First-principles data

Within HSE06 (partly with r2SCAN force constants) + T-matrix and Boltzmann transport, Zr at the C position in 3C-silicon carbide (No. 216) (q = +2, Zr relaxed off-site to a vacancy–interstitial-like geometry, no electron–phonon scattering, defect density 1e20 cm⁻³, T = 300 K, relaxation time approximation) (remark: the same calculation in r2SCAN missed its lab check on dopants that give free carriers; the defect's scattering is probably a little low; may not be converged in the phonon mesh; from a small supercell, whose images affect the defect strongly) is found to have an upper cutoff frequency for 50% of the cumulative phonon thermal conductivity of 1.9 THz and a phonon mean free path (MFP) at which cumulative κ reaches 50% of the total of 3400 nm.

As at the O position in α-aluminum oxide (q = +5, As relaxed off-site to a vacancy–interstitial-like geometry, no electron–phonon scattering, defect density 1e20 cm⁻³, T = 300 K, relaxation time approximation) was studied in HSE06 (partly with r2SCAN force constants) + T-matrix and Boltzmann transport (remark: the same calculation in r2SCAN missed its lab check on dopants that give free carriers; the defect's scattering is probably a little low; rough, as an atom is too loosely held to be harmonic), where its upper cutoff frequency for 50% of the cumulative phonon thermal conductivity equals 4.7 THz and its phonon mean free path (MFP) at which cumulative κ reaches 50% of the total equals 24 nm.

Within HSE06 (partly with r2SCAN force constants) + T-matrix and Boltzmann transport, Sb at the Al position in aluminum arsenide (AlAs) (charge state +2, free-carrier scattering neglected, defect concentration 1 × 10²⁰ cm⁻³, T = 300 K, RTA) (remark: the same calculation in r2SCAN missed its lab check on dopants that give free carriers; the defect's scattering is probably a little low; from a small supercell, whose images affect the defect strongly) is found to have an upper cutoff frequency for 50% of the cumulative phonon thermal conductivity of 1.7 THz and a phonon mean free path (MFP) at which cumulative κ reaches 50% of the total of 180 nm.

Within r2SCAN + T-matrix and Boltzmann transport, a Zn interstitial in magnesium oxide (MgO) (charge state +2, free-carrier scattering neglected, defect concentration 1 × 10²⁰ cm⁻³, T = 300 K, RTA) (remark: this method missed its lab check on dopants that give free carriers; the defect's scattering is probably a little low) is found to have an upper cutoff frequency for 50% of the cumulative phonon thermal conductivity of 6.4 THz and a phonon mean free path (MFP) at which cumulative κ reaches 50% of the total of 22 nm.

La at the Ge position in zinc-blende GeSi (No. 216) (ordered model, charge -1, La relaxed off the site, like an interstitial beside a vacancy, no free-carrier scattering, 1e20 defects/cm³, 300 K, relaxation-time approximation) was studied in HSE06 (partly with r2SCAN force constants) + T-matrix and Boltzmann transport (remark: the same calculation in r2SCAN missed its lab check on dopants that give free carriers; from a small supercell, whose images affect the defect strongly; the real, disordered material conducts heat much less well; rough, as an atom is too loosely held to be harmonic), where its upper cutoff frequency for 50% of the cumulative phonon thermal conductivity equals 1.2 THz and its phonon mean free path (MFP) at which cumulative κ reaches 50% of the total equals 150 nm.

Within r2SCAN + T-matrix and Boltzmann transport, Ti at the Ga position in β-gallium(III) oxide (1×10²⁰ cm⁻³ defects of charge +1 on octahedral gallium sites, 300 K, within the RTA, free-carrier scattering omitted) (remark: this method missed its lab check on dopants that give free carriers; the defect's scattering is probably a little low; the change in the bonds probably reaches beyond the atoms calculated) is found to have an upper cutoff frequency for 50% of the cumulative phonon thermal conductivity of 2.2 THz and a phonon mean free path (MFP) at which cumulative κ reaches 50% of the total of 83 nm.

Within r2SCAN + T-matrix and Boltzmann transport, a substitutional Se dopant in carbon (C) (No. 227) (1e20 neutral defects per cm³ at 300 K, in the relaxation time approximation) (remark: this method missed its lab check) is found to have an upper cutoff frequency for 50% of the cumulative phonon thermal conductivity of 9.6 THz and a phonon mean free path (MFP) at which cumulative κ reaches 50% of the total of 98 nm.

Au at the Zn position in zinc oxide (ZnO) (BTE-RTA, T = 300 K, off-centre Au with q = -1, n<sub>def</sub> = 1 × 10^20 cm^-3, phonon–electron scattering omitted) was studied in HSE06 (partly with r2SCAN force constants) + T-matrix and Boltzmann transport (remark: the same calculation in r2SCAN missed its lab check on dopants that give free carriers; the defect's scattering is probably a little low), where its upper cutoff frequency for 50% of the cumulative phonon thermal conductivity equals 2.3 THz and its phonon mean free path (MFP) at which cumulative κ reaches 50% of the total equals 42 nm.

Pt on Si's site in beta-Si3N4 (P63/m) (charge -4, Pt relaxed off the site, no free-carrier scattering, 1e20 defects/cm³, 300 K, relaxation-time approximation) was studied in r2SCAN + T-matrix and Boltzmann transport (remark: this method missed its lab check on dopants that give free carriers; the defect's scattering is probably a little low; this method makes the pure crystal's conductivity far too high), where its upper cutoff frequency for 50% of the cumulative phonon thermal conductivity equals 4.7 THz and its phonon mean free path (MFP) at which cumulative κ reaches 50% of the total equals 44 nm.

Within r2SCAN + T-matrix and Boltzmann transport, Ta at the B position in c-boron nitride (defect conc. 1E20/cm³, zero charge, 2 unpaired e⁻, temp. 300 K, relaxation-time approx.) (remark: this method missed its lab check; leaves out scattering by the defect's spin or reorientation) is found to have an upper cutoff frequency for 50% of the cumulative phonon thermal conductivity of 12 THz and a phonon mean free path (MFP) at which cumulative κ reaches 50% of the total of 80 nm.

Sc at the Sn position in rutile tin dioxide (No. 136) (charge state -1, free-carrier scattering neglected, defect concentration 1 × 10²⁰ cm⁻³, T = 300 K, RTA) was studied in PBEsol (partly with r2SCAN force constants) + T-matrix and Boltzmann transport (remark: the same calculation in r2SCAN missed its lab check on dopants that give free carriers; the defect's scattering is probably a little low), where its upper cutoff frequency for 50% of the cumulative phonon thermal conductivity equals 2.8 THz and its phonon mean free path (MFP) at which cumulative κ reaches 50% of the total equals 63 nm.

W at the Ga position in gallium phosphide (GaP) (charge state -1, free-carrier scattering neglected, defect concentration 1 × 10²⁰ cm⁻³, T = 300 K, RTA) was studied in r2SCAN + T-matrix and Boltzmann transport (remark: this method missed its lab check on dopants that give free carriers; the defect's scattering is probably a little low), where its upper cutoff frequency for 50% of the cumulative phonon thermal conductivity equals 1.6 THz and its phonon mean free path (MFP) at which cumulative κ reaches 50% of the total equals 400 nm.

Within HSE06 (partly with r2SCAN force constants) + T-matrix and Boltzmann transport, Ge at the Ga position in gallium nitride (GaN) (charge state +1, free-carrier scattering neglected, defect concentration 1 × 10²⁰ cm⁻³, T = 300 K, RTA) (remark: the same calculation in r2SCAN missed its lab check on dopants that give free carriers; the defect's scattering is probably a little low) is found to have an upper cutoff frequency for 50% of the cumulative phonon thermal conductivity of 2.9 THz and a phonon mean free path (MFP) at which cumulative κ reaches 50% of the total of 550 nm.

Nb at the In position in bixbyite indium(III) oxide (No. 206) (indium site of C2 point symmetry, charge q = +2, scattering from mobile carriers omitted, [defect] = 1 × 10²⁶ m⁻³, temperature 300 K, relaxation-time approx.) was studied in r2SCAN + T-matrix and Boltzmann transport (remark: this method missed its lab check on dopants that give free carriers; the defect's scattering is probably a little low), where its upper cutoff frequency for 50% of the cumulative phonon thermal conductivity equals 1.5 THz and its phonon mean free path (MFP) at which cumulative κ reaches 50% of the total equals 130 nm.

Within PBEsol (partly with r2SCAN force constants) + T-matrix and Boltzmann transport, a Zn interstitial in silicon (Si) (defect charge +1, spin moment 1 μ<sub>B</sub>, 1×10²⁰ defects per cm³, 300 K, BTE-RTA, phonon-electron scattering not included) (remark: the same calculation in r2SCAN missed its lab check on dopants that give free carriers; leaves out scattering by the defect's spin or reorientation) is found to have an upper cutoff frequency for 50% of the cumulative phonon thermal conductivity of 1.4 THz and a phonon mean free path (MFP) at which cumulative κ reaches 50% of the total of 1300 nm.

Within r2SCAN + T-matrix and Boltzmann transport, an O interstitial in zinc-blende aluminum phosphide (No. 216) (1e20 neutral defects per cm³ at 300 K, in the relaxation time approximation) (remark: this method missed its lab check; may not be converged in the phonon mesh; rough, as an atom is too loosely held to be harmonic; its structure depends on the supercell's size) is found to have an upper cutoff frequency for 50% of the cumulative phonon thermal conductivity of 3.2 THz and a phonon mean free path (MFP) at which cumulative κ reaches 50% of the total of 130 nm.

A substitutional Sn dopant in germanium (Ge) (1e20 neutral defects per cm³ at 300 K, in the relaxation time approximation) was studied in HSE06 (partly with r2SCAN force constants) + T-matrix and Boltzmann transport (remark: the same calculation in r2SCAN missed its lab check), where its upper cutoff frequency for 50% of the cumulative phonon thermal conductivity equals 1.3 THz and its phonon mean free path (MFP) at which cumulative κ reaches 50% of the total equals 730 nm.

Within PBEsol (partly with r2SCAN force constants) + T-matrix and Boltzmann transport, a H interstitial in wurtzite beryllium oxide (No. 186) (charge state -1, free-carrier scattering neglected, defect concentration 1 × 10²⁰ cm⁻³, T = 300 K, RTA) (remark: the same calculation in r2SCAN missed its lab check on dopants that give free carriers; the defect's scattering is probably a little low) is found to have an upper cutoff frequency for 50% of the cumulative phonon thermal conductivity of 6.9 THz and a phonon mean free path (MFP) at which cumulative κ reaches 50% of the total of 92 nm.

Within HSE06 (partly with r2SCAN force constants) + T-matrix and Boltzmann transport, N at the O position in indium gallium zinc oxide (ZnInGaO<sub>4</sub>) (No. 160) (ordered model, (3 Ga + 1 Zn)-coordinated O site, neutral, 1 unpaired electron, 1e20 defects/cm³, 300 K, relaxation-time approximation) (remark: the same calculation in r2SCAN missed its lab check; leaves out scattering by the defect's spin or reorientation; the real, disordered material conducts heat much less well) is found to have an upper cutoff frequency for 50% of the cumulative phonon thermal conductivity of 1.8 THz and a phonon mean free path (MFP) at which cumulative κ reaches 50% of the total of 180 nm.

Within PBEsol (partly with r2SCAN force constants) + T-matrix and Boltzmann transport, Si on Ge's site in rutile GeO2 (P42/mnm) (neutral, 1e20 defects/cm³, 300 K, relaxation-time approximation) (remark: the same calculation in r2SCAN missed its lab check) is found to have an upper cutoff frequency for 50% of the cumulative phonon thermal conductivity of 3.8 THz and a phonon mean free path (MFP) at which cumulative κ reaches 50% of the total of 62 nm.

As at the In position in indium nitride (InN) (charge state +2, free-carrier scattering neglected, defect concentration 1 × 10²⁰ cm⁻³, T = 300 K, RTA) was studied in HSE06 (partly with r2SCAN force constants) + T-matrix and Boltzmann transport (remark: the same calculation in r2SCAN missed its lab check on dopants that give free carriers; the defect's scattering is probably a little low), where its upper cutoff frequency for 50% of the cumulative phonon thermal conductivity equals 1.6 THz and its phonon mean free path (MFP) at which cumulative κ reaches 50% of the total equals 540 nm.

Within r2SCAN + T-matrix and Boltzmann transport, Al on Ga's site in zinc-blende GaSb (F-43m) (neutral, 1e20 defects/cm³, 300 K, relaxation-time approximation) (remark: this method missed its lab check) is found to have an upper cutoff frequency for 50% of the cumulative phonon thermal conductivity of 1.2 THz and a phonon mean free path (MFP) at which cumulative κ reaches 50% of the total of 590 nm.

Within PBEsol (partly with r2SCAN force constants) + T-matrix and Boltzmann transport, Sb at the In position in indium phosphide (InP) (1e20 neutral defects per cm³ at 300 K, in the relaxation time approximation) (remark: the same calculation in r2SCAN missed its lab check; from a small supercell, whose images affect the defect strongly; the force constants are rough) is found to have an upper cutoff frequency for 50% of the cumulative phonon thermal conductivity of 1.7 THz and a phonon mean free path (MFP) at which cumulative κ reaches 50% of the total of 130 nm.

Within HSE06 (partly with r2SCAN force constants) + T-matrix and Boltzmann transport, an Al interstitial in gallium arsenide (GaAs) (charge state +1, free-carrier scattering neglected, defect concentration 1 × 10²⁰ cm⁻³, T = 300 K, RTA) (remark: the same calculation in r2SCAN missed its lab check on dopants that give free carriers; the defect's scattering is probably a little low) is found to have an upper cutoff frequency for 50% of the cumulative phonon thermal conductivity of 1.3 THz and a phonon mean free path (MFP) at which cumulative κ reaches 50% of the total of 340 nm.

Within PBEsol (partly with r2SCAN force constants) + T-matrix and Boltzmann transport, a vacancy on the Zr sublattice of baddeleyite (zirconium dioxide) (charge state -4, free-carrier scattering neglected, defect concentration 1 × 10²⁰ cm⁻³, T = 300 K, RTA) (remark: the same calculation in r2SCAN missed its lab check on dopants that give free carriers; the defect's scattering is probably a little low; the change in the bonds probably reaches beyond the atoms calculated; the host's anharmonic force constants fit less well than usual; a lower structure may have been missed; this charge state may not be the stable one) is found to have an upper cutoff frequency for 50% of the cumulative phonon thermal conductivity of 2.8 THz and a phonon mean free path (MFP) at which cumulative κ reaches 50% of the total of 11 nm.

Be at the B position in zinc-blende boron phosphide (charge state -1, free-carrier scattering neglected, defect concentration 1 × 10²⁰ cm⁻³, T = 300 K, RTA) was studied in PBEsol (partly with r2SCAN force constants) + T-matrix and Boltzmann transport (remark: the same calculation in r2SCAN missed its lab check on dopants that give free carriers), where its upper cutoff frequency for 50% of the cumulative phonon thermal conductivity equals 4.5 THz and its phonon mean free path (MFP) at which cumulative κ reaches 50% of the total equals 770 nm.

Within r2SCAN + T-matrix and Boltzmann transport, W at the Al position in aluminum nitride (AlN) (defect charge +1, spin moment 2 μ<sub>B</sub>, concentration 1·10²⁰ cm⁻³, RTA solution at T = 300 K, neglecting scattering by free electrons and holes) (remark: this method missed its lab check on dopants that give free carriers; the defect's scattering is probably a little low; leaves out scattering by the defect's spin or reorientation) is found to have an upper cutoff frequency for 50% of the cumulative phonon thermal conductivity of 7.2 THz and a phonon mean free path (MFP) at which cumulative κ reaches 50% of the total of 46 nm.

Within r2SCAN + T-matrix and Boltzmann transport, N on O's site in monoclinic HfO2 (P21/c) (threefold O site, charge -1, no free-carrier scattering, 1e20 defects/cm³, 300 K, relaxation-time approximation) (remark: this method missed its lab check on dopants that give free carriers; the defect's scattering is probably a little low; the host's anharmonic force constants fit less well than usual) is found to have an upper cutoff frequency for 50% of the cumulative phonon thermal conductivity of 2.3 THz and a phonon mean free path (MFP) at which cumulative κ reaches 50% of the total of 41 nm.

A F interstitial in indium arsenide (InAs) (charge state -1, free-carrier scattering neglected, defect concentration 1 × 10²⁰ cm⁻³, T = 300 K, RTA) was studied in PBEsol (partly with r2SCAN force constants) + T-matrix and Boltzmann transport (remark: the same calculation in r2SCAN missed its lab check on dopants that give free carriers; the defect's scattering is probably a little low; the host's gap nearly or wholly closes in this functional), where its upper cutoff frequency for 50% of the cumulative phonon thermal conductivity equals 0.93 THz and its phonon mean free path (MFP) at which cumulative κ reaches 50% of the total equals 330 nm.